Calculated properties

wurtzite aluminum nitride (space group P63mc), Ga-for-Al substitution paired with an Al vacancy, spin-1 center in the -1 charge state, symmetry close to C1; DD-PBE0 on HSE06 geometries; N↑ − N↓ summed over all Al atoms 0.01 electrons; N↑ − N↓ summed over all Ga atoms 0.00 electrons; N↑ − N↓ summed over all N atoms 1.99 electrons
Cl at the coincidence interface of Ir(111) with N-terminated WC-type TaN(0001), one solute atom per 1.02 nm², matched at 16:13 surface cells, rotated by 13.9°, TaN strained by 2.7% and 2.7%; PBEsol (remark: the same calculation in r2SCAN missed its lab check; an idealized interface, with no sites tried inside the TaN; the fracture surfaces are metastable); Rice-Wang change in work of separation per solute atom, solute on the Ir fracture surface (negative if embrittling) -2.71 eV
N2H4* → 2 NH2* on Cp-precovered Rh(111) (1.3 Cp/nm²), in-plane cell area 1.57 nm²; rev-vdW-DF2; length of the breaking N-N bond at the TS 1.97 Å; TS imaginary mode frequency with a frozen slab (absolute value) 279 cm-1; net Bader charge on the adsorbate in the activated complex -0.09 e; ΔZPE‡ (forward) -0.11 eV
reaction SiH3Cl* → SiH2Cl* + H* on Si-terminated NbSi2(10-12) precovered with 3.9 N(CH3)2 per nm², in-plane cell area 1.53 nm²; rev-vdW-DF2 (remark: this method missed its lab check on clean surfaces' barriers; the layer rearranges into a higher form than its reference, and a lower one may exist); reverse activation barrier from the separately adsorbed products 0.97 eV
amorphous phase of In-Ga-Zn-O with 5:1:3 cation stoichiometry, In atom (bonded to 6 O; 2.63 Å from the defect) at interstitial H (charge +1; as a hydroxyl; nearest metals In at 2.6 Å, In at 2.6 Å, In at 2.7 Å, In at 2.7 Å and In at 2.8 Å); r2SCAN (remark: not checked against measurements; a learned potential made the glass; without the cell's charged background, about 0.2 eV higher per unit of positive charge; with the core hole its sign may differ); initial-state ΔBE(In 1s) vs. the In mean in the defect-free film 0.38 eV; In 1s binding energy shift in the initial-state approximation, relative to the same atom without the defect 0.22 eV
nickel disilicide (NiSi2) (space group Fm-3m), vacancy-assisted Y migration, on the Ni sublattice, in a pair with one Ni vacancy; PBEsol on r2SCAN geometries (remark: the same calculation in r2SCAN missed its lab check); Q at fixed vacancy concentration 0.77 eV
V_O–F pair near the orthorhombic Hf0.5Zr0.5O2(100)/amorphous SiO2 heterointerface, 5.7 Å deep in a-SiO2, measured from interface 1; HSE06 (remark: one site in one model; this method missed its lab check); 29Si isotropic hyperfine interaction at the main spin-bearing atom, charge state 0 -1205.6 MHz
the aqueous cleavage of the Si-N bond of Si(NH2)3-NH2 (a cluster model of silicon nitride) by HF, 4 further explicit waters, etchant at 1 mol/L, associative path; ωB97M-V/SMD//B3LYP-D4 (remark: this method missed its lab check; ωB97M-V's Si-N barriers are far below those from measured etch rates); gas-phase electronic contribution to ΔG‡ at 25 °C 66.4 kJ/mol; ΔΔG‡_solv (continuum model, 25 °C) -32.6 kJ/mol; zero-point vibrational energy (ZPVE) contribution to the Gibbs energy of activation at 25 °C -10.8 kJ/mol; thermal enthalpy contribution to the Gibbs free energy of activation at 25 °C 3.6 kJ/mol; entropy term (-TΔS) of the free energy barrier at 25 °C -8.6 kJ/mol
bare monoclinic ZrO2(-111), N atom (bonded to 2 C and Hf) of intact adsorbed HfCp(NMe2)3, coverage 0.75 per nm²; HSE06 ΔSCF on r2SCAN+rVV10 geometries (remark: not checked against measurements); core-level N 1s binding-energy shift relative to N bonded to 2 C and Hf in gaseous HfCp(NMe2)3, a mean over 3 such atoms -0.38 eV
an intermediate of the gas-phase ligand exchange MgCp2 + AlH3 → MgHCp + AlH2Cp, singlet, with both the old and the new bonds; ωB97X-D3(BJ); entropy change from the isolated reactants at 298 K and 1 bar -134.8 J/(mol K); additional inter-reactant Mg–Al bond distance 3.12 Å; Mg-Al Mayer bond order (extra bond between the reactants) 0.19; Hirshfeld fragment charge (first reactant) 0.19 e
amorphous SiO2 surface at a coverage of 4.1 F atoms per nm², N atom (bonded to C and N) of intact adsorbed 1,2,4-triazole, surface coverage 0.69 nm⁻²; PBEsol ΔSCF on r2SCAN+rVV10 geometries (remark: its lab check passed, but had no case like this; one small patch, and a learned potential made the glass; the surface is metastable, as it has a lower form); binding energy Eb of the nitrogen 1s level with respect to the vacuum level of the surface without adsorbates (calibrated to one measured line) 406.77 eV
Sc on Hf's site in a stack of monoclinic HfO2(010) between Mo(110) electrodes with 5.6 more O per nm², 3.2 Å from the electrode's outer plane at interface 1, in the monoclinic HfO2, at a site bonded to 7 O, 9.4×10¹³ per cm²; PBEsol (remark: one site in one model; another form of the defect shifts it differently; only its sign was checked against measurements); ΔΦe, positive for increasing effective work function 0.18 eV
wurtzite cadmium selenide, Pd-for-Cd substitution; DD-RSH-CAM (remark: unreliable, as a larger cell changes the relaxation energy greatly); reorganization energy for hole capture by the q = -1 defect 0.25 eV; mean phonon energy of the q → q + 1 hole-capture transition with q = -1 20 meV
gas-phase reaction TiCl3(OSiMe3) → TiCl3 + OSiMe3; a collision-limit estimate on ωB97M(2)//PBE0-D3(BJ) (remark: not checked against measurements); log10 of an upper bound on the high-pressure rate constant in s⁻¹ at 200 °C -33.5; log10 of an upper bound on the high-pressure rate constant in s⁻¹ at 300 °C -24.3; log10 of an upper bound on the high-pressure rate constant in s⁻¹ at 400 °C -17.8
the reaction acac* + H2O* → Hacac* + OH* on Cu(111), Hacac: acetylacetone (enol), acac: acetylacetonate; harmonic transition-state theory on rev-vdW-DF2 (remark: this method missed its lab check on barriers; a lower minimum lies just before the saddle); log10 of the site-normalized forward rate constant in s⁻¹ at unit coverages, 200 °C 11.4; log10 of the site-normalized forward rate constant in s⁻¹ at unit coverages, 300 °C 11.3; log10 of the site-normalized forward rate constant in s⁻¹ at unit coverages, 400 °C 11.2
amorphous phase of In-Ga-Zn-O with 3:2:1 cation stoichiometry, O atom (of a hydroxyl; neighbours In at 2.12 Å (which has 6 O), In at 2.26 Å (6 O); H at 0.976 Å; 0.98 Å from the defect) at interstitial H (charge +1; as a hydroxyl; nearest metals Ga at 2.5 Å, In at 2.6 Å, In at 2.7 Å, In at 2.8 Å and In at 2.8 Å), spectral broadening 1 eV, measured ZnO peak used as the energy calibration standard; r2SCAN with a full core hole (remark: not checked against measurements; a learned potential made the glass); O K-edge absorption cross section at the 1st of 3 peaks 1.24 Mb; O K-edge absorption cross section at the 2nd of 3 peaks 1.01 Mb; photoabsorption cross-section σ at the 3rd of 3 O K-edge peaks 0.40 Mb
fluorinated rutile SnO2(110) (9.3 F/nm²), reaction Sn(HCOO)3* + F* → Sn vacancy + SnF(HCOO)3(g) at a top Sn atom (originally bonded to 5 O and 1 F), surface area of 1.29 nm² per cell; RPBE//r2SCAN+rVV10 (remark: not checked against measurements; a state may be metastable; sensitive to the slab's thickness); energy cost of releasing the etch product from the surface into the gas phase 0.50 eV
third transition state in the aqueous cleavage of the Ge-Ge bond of GeH(GeH3)(OH)-GeH3 (a cluster model of germanium) by water (helped by NH3), 3 further explicit waters, etchant at 1 mol/L, associative path; at this point: H transfer; B3LYP-D4/C-PCM; length of the Ge–Ge bond to the leaving group 4.192 Å; absolute value of the imaginary frequency 1398 cm-1
Al8SbAs7 (space group F-43m), Pd on Al's site, an ordered alloy, on the 16e site with 3 As + 1 Sb neighbours at a mean 2.49 Å; HSE06; d_min(Pd–As), q = -2 2.45 Å; Pd off-site displacement, q = -2 0.28 Å
ZrI3* → ZrI2* + I* on the Al-terminated D0₂₃ ZrAl3(110) surface; harmonic transition-state theory on RPBE//rev-vdW-DF2; log₁₀ of the forward rate constant kf (s⁻¹) at 200 °C 9.7; log₁₀ of the forward rate constant kf (s⁻¹) at 300 °C 10.1; log₁₀ of the forward rate constant kf (s⁻¹) at 400 °C 10.4; lg(k_rev/s⁻¹) at 300 °C, site-normalised, unit coverages 6.3
4H-silicon carbide (space group P63mc), P-for-Si substitution paired with a vanadium-for-Si substitution, 4H polytype, charge 0, spin 1, on the quasi-cubic site of Si and the quasi-cubic site of Si, about C1 symmetry, nucleus: C with 3 Si at 1.84 to 1.85 Å and 1 V at 2.05 Å, 2.05 Å from the atom with the most spin; HSE06; ¹³C Fermi contact term a -13.8 MHz; dipolar part of the ¹³C hyperfine interaction, (A∥ − A_iso)/2 0.60 MHz; N↑ − N↓ in the atom's Voronoi cell -0.001 electrons; PAW-sphere s spin population of the atom -0.004 electrons; PAW-sphere p spin population of the atom -0.019 electrons
HfZrO4 (space group Pc), S on O's site, on the O site with 2 Hf + 2 Zr neighbours at a mean 2.19 Å, net spin 0 μB at charge +4 and 1 μB at charge +3, in a metastable form at charge +3; DD-r2SCAN (remark: it has rearranged away from the named sites; one charge is never the lowest (negative U); an unsure charge correction; the host also self-traps holes; such values missed their lab check); vertical luminescence energy for valence-band hole capture, initial defect charge +3 0.31 eV; vertical absorption energy for exciting a valence band electron to the defect at charge +4 5.37 eV
clean (110) surface of molybdenum, band of the bend of SiH bonded to three Mo (the higher in wavenumber of 2 such; one mode per cell) at the reacting site after the step SiH3(NiPr2) → SiH3* + NiPr2*, in-plane cell area of 1.1 nm²; rev-vdW-DF2 (remark: not checked against measurements; the product may have lower forms); infrared band strength per cell for out-of-plane polarisation 0.0 km/mol
SiBrN(CH3)2* → N(CH3)2* + SiBr* on the Si-terminated HfSi(210) surface (b < c < a); harmonic transition-state theory on rev-vdW-DF2 (remark: this method missed its lab check on barriers); log₁₀ of the forward rate constant kf (s⁻¹) at 200 °C 4.8; log₁₀ of the forward rate constant kf (s⁻¹) at 300 °C 6.4; log₁₀ of the forward rate constant kf (s⁻¹) at 400 °C 7.5; lg(k_rev/s⁻¹) at 300 °C, site-normalised, unit coverages 9.0
a-Al2O3-coated a-In3GaZn2O8, Zn atom (bonded to 4 O at 1.90 to 2.02 Å; 3.4 Å from the defect's centre; 1.9 Å into the amorphous In3GaZn2O8 from the interface) at an O vacancy with added 2 H (charge +4; 2.3 Å into the amorphous In3GaZn2O8 from the interface) in a stack; HSE06 (remark: one small model of the interface; includes a wider rearrangement of the stack; an unsure alignment; the passivant doesn't stay bonded at the defect; the defect has rebonded away from its first site); ground-state IAO charge of Zn 1.52 e
cubic aluminum arsenide, Ti in an interstitial position, in the lowest-energy configuration along its migration path; PBEsol (remark: not checked against measurements); elastic dipole P at charge +1, Fermi level at the valence band maximum, with Pij = P δij (positive for expansion of the host) 3.1 eV
the reactant complex of the gas-phase protolysis MoOCl3 + CH3CH(CH3)OH → MoO(CH3CH(CH3)O)Cl2 + HCl, doublet; r2SCAN-D4//ωB97X-D3(BJ) (remark: not checked against measurements); enthalpy minus the summed enthalpies of the isolated reactants, all at 298 K -104.4 kJ/mol
SrHfO3 in the perovskite structure with 1 H_i and 1 Hf-site In per 8 f.u., lowest-energy configuration found, zero stress, space group P1; r2SCAN+rVV10 (remark: not checked against measurements); average Sr bond length 2.674 Å; minimum first-shell bond length R_min of Sr 2.446 Å; CN_eff(Sr) 7.9; maximum Sr displacement from the ideal position 0.29 Å; average Hf bond length 2.080 Å; minimum first-shell bond length R_min of Hf 1.957 Å
gaseous SiHMe3, name: trimethylsilane; binary-encounter-Bethe (BEB) theory on Hartree-Fock orbitals with an ωB97M-V threshold (remark: this method missed its lab check); maximum total ionisation cross section by electron impact 12.6 Å²
monoclinic HfO2(001) between Ti3AlC(001) electrodes, Nb on Hf's site (2.2 Å into the monoclinic HfO2(001) from the electrode's outer plane; nearest its centre are Nb at 0.0 Å, O at 1.9 Å and O at 2.0 Å) in a stack; PBEsol on r2SCAN geometries (remark: atoms' shifts narrowly missed their lab check; one small model of the interface; the stack's own moments are left out); initial-state shift in the 1s binding energy of one oxygen atom caused by the defect centered 3.2 Å away -0.46 eV; initial-state shift in the 1s binding energy of one oxygen atom caused by the defect centered 3.4 Å away -0.81 eV; mean initial-state Hf 4f core-electron binding energy shift (ΔCEBE) induced by the defect on 2 atoms lying 3.5 Å from its centre -0.16 eV; defect-induced O 1s BE shift without final-state effects (one atom 3.7 Å from the defect center, lower signed value of the 2 site types there) -0.08 eV; defect-induced O 1s XPS binding energy shift in the initial-state approximation for the one atom of the higher-valued of 2 types located 3.7 Å from the center of the defect -0.01 eV; defect-induced Hf 4f BE shift without final-state effects (one atom 3.7 Å from the defect center, lower signed value of the 2 site types there) -0.23 eV
hexagonal lanthanum oxide (space group P-3m1), Cr-for-La substitution, μ_tot(q = +2) = 1 μB, μ_tot(q = +1) = 2 μB; HISS (remark: the host also self-traps holes; such values missed their lab check); vertical absorption energy for exciting a valence band electron to the defect at charge +2 2.78 eV
Hf0.5Zr0.5O2 in the polar orthorhombic Pca2_1 phase, ε = -2% (biaxial), (101) film, Hf16Zr16O64 SQS supercell, uniform P reversal, spacer and polar layers trading places; r2SCAN (remark: the same calculation in r2SCAN+rVV10 missed its lab check; real films switch at far lower fields); intrinsic coercive field from max. dE/dP along the path, forward switching 10.7 MV/cm; intrinsic switching field from the maximum slope of the energy path, backward 10.0 MV/cm